Calculated properties

With ωB97M-V//ωB97X-D3(BJ), we obtain for gaseous SiFI (name: fluoroiodosilylene) (remark: not checked against measurements) a vertical electron affinity of 0.81 eV, an adiabatic electron affinity of 1.08 eV and an anion vertical detachment energy of 1.23 eV.

Calculations on gaseous YI3 (name: yttrium triiodide) with CCSD(T)//ωB97X-D3(BJ) (remark: not checked against measurements; probably a little low, as the bonds to iodine come out too short) yield a vertical electron affinity of 1.63 eV and an anion vertical detachment energy of 1.82 eV.

With r2SCAN-D4//ωB97X-D3(BJ), we obtain for gaseous TaS (name: tantalum monosulfide) (remark: not checked against measurements; includes a large, rough spin-orbit shift; a ground state's spin is unsure) a vertical electron affinity of 1.28 eV and an adiabatic electron affinity of 1.37 eV.

With B2GP-PLYP-D3(BJ)//ωB97X-D3(BJ), we obtain for gaseous PtS (name: platinum monosulfide) (remark: not checked against measurements; includes a large, rough spin-orbit shift) a vertical electron affinity of 2.09 eV, an adiabatic electron affinity of 2.12 eV and an anion vertical detachment energy of 2.17 eV.

With r2SCAN-D4//ωB97X-D3(BJ), we obtain for gaseous Cr(CO)2 (name: dicarbonylchromium) (remark: not checked against measurements; lacks the spin-orbit correction) a vertical electron affinity of 0.88 eV.

With ωB97M-V//ωB97X-D3(BJ), we obtain for gaseous Rh(OH) (name: hydroxorhodium) (remark: not checked against measurements; spin-contaminated; not a one-electron transition, so may not be a spectrum's first strong band) a vertical electron affinity of 0.85 eV.

With CCSD(T)//ωB97X-D3(BJ), we obtain for gaseous RhH (name: rhodium monohydride) (remark: not checked against measurements; spin-contaminated) a vertical electron affinity of 0.94 eV, an adiabatic electron affinity of 0.95 eV and an anion vertical detachment energy of 0.94 eV.

Calculations on gaseous BH2I (name: iodoborane) with CCSD(T)//ωB97X-D3(BJ) (remark: not checked against measurements) yield a vertical electron affinity of 0.31 eV, an adiabatic electron affinity of 0.54 eV and an anion vertical detachment energy of 1.02 eV.

Calculations on gaseous MnBr(CO) (name: bromo(carbonyl)manganese) with ωB97M-V//ωB97X-D3(BJ) (remark: not checked against measurements; spin-contaminated) yield a vertical electron affinity of 1.22 eV.

With CCSD(T)//ωB97X-D3(BJ), we obtain for gaseous SeI3 (name: selenium triiodide) (remark: not checked against measurements; probably a little low, as the bonds to iodine come out too short) a vertical electron affinity of 3.01 eV and an anion vertical detachment energy of 4.30 eV.

Calculations on gaseous CoOCl (name: chlorooxocobalt) with B2GP-PLYP-D3(BJ)//ωB97X-D3(BJ) (remark: not checked against measurements) yield a vertical electron affinity of 2.52 eV, an adiabatic electron affinity of 2.53 eV and an anion vertical detachment energy of 2.60 eV.

With r2SCAN-D4//ωB97X-D3(BJ), we obtain for gaseous SiClI (name: chloroiodosilylene) (remark: not checked against measurements) a vertical electron affinity of 1.36 eV, an adiabatic electron affinity of 1.66 eV and an anion vertical detachment energy of 1.76 eV.

Calculations on gaseous AlBr (name: aluminium monobromide) with PBE0-D3(BJ)//ωB97X-D3(BJ) (remark: not checked against measurements) yield a vertical electron affinity of 0.29 eV, an adiabatic electron affinity of 0.40 eV and an anion vertical detachment energy of 0.49 eV.

Calculations on gaseous ReS (name: rhenium monosulfide) with ωB97M-V//ωB97X-D3(BJ) (remark: not checked against measurements; includes a large, rough spin-orbit shift; a ground state's spin is unsure) yield a vertical electron affinity of 2.28 eV and an adiabatic electron affinity of 2.29 eV.

Calculations on gaseous HfS (name: hafnium monosulfide) with B2GP-PLYP-D3(BJ)//ωB97X-D3(BJ) (remark: not checked against measurements; includes a large, rough spin-orbit shift; spin-contaminated) yield a vertical electron affinity of 0.92 eV, an adiabatic electron affinity of 1.02 eV and an anion vertical detachment energy of 1.13 eV.

With ωB97M-V//ωB97X-D3(BJ), we obtain for gaseous B(CF3)Cl2 (name: dichloro(trifluoromethyl)borane) (remark: not checked against measurements) a vertical electron affinity of 0.43 eV, an adiabatic electron affinity of 1.01 eV and an anion vertical detachment energy of 1.94 eV.

With B2GP-PLYP-D3(BJ)//ωB97X-D3(BJ), we obtain for gaseous MnCl(CO)4 (name: tetracarbonylchloromanganese) (remark: not checked against measurements; spin-contaminated) a vertical electron affinity of 1.34 eV, an adiabatic electron affinity of 1.92 eV and an anion vertical detachment energy of 2.13 eV.

Calculations on gaseous CoH(CO)3 (name: tricarbonylhydridocobalt) with r2SCAN-D4//ωB97X-D3(BJ) (remark: not checked against measurements) yield a vertical electron affinity of 1.31 eV.

With ωB97M-V//ωB97X-D3(BJ), we obtain for gaseous Fe(dmbd)(CO)2 (name: dicarbonyl(2,3-dimethylbutadiene)iron) (remark: not checked against measurements; a ground state's spin is unsure; spin-contaminated) a vertical electron affinity of 1.01 eV.

Calculations on gaseous SnI4 (name: tin tetraiodide) with PBE0-D3(BJ)//ωB97X-D3(BJ) (remark: not checked against measurements; probably a little low, as the bonds to iodine come out too short) yield a vertical electron affinity of 1.88 eV and an anion vertical detachment energy of 2.99 eV.

Calculations on gaseous ZrOCl (name: chlorooxozirconium) with CCSD(T)//ωB97X-D3(BJ) (remark: not checked against measurements; spin-contaminated) yield a vertical electron affinity of 1.67 eV.

With B2GP-PLYP-D3(BJ)//ωB97X-D3(BJ), we obtain for gaseous Ru(OH)4 (name: tetrahydroxoruthenium) (remark: not checked against measurements; an electronic state is unsure) a vertical electron affinity of 0.12 eV.

With r2SCAN-D4//ωB97X-D3(BJ), we obtain for gaseous ZrI3 (name: zirconium triiodide) (remark: not checked against measurements; probably a little low, as the bonds to iodine come out too short) a vertical electron affinity of 1.43 eV.

Calculations on gaseous Hf(MeCp) (name: (methylcyclopentadienyl)hafnium) with ωB97M-V//ωB97X-D3(BJ) (remark: not checked against measurements) yield a vertical electron affinity of 0.11 eV.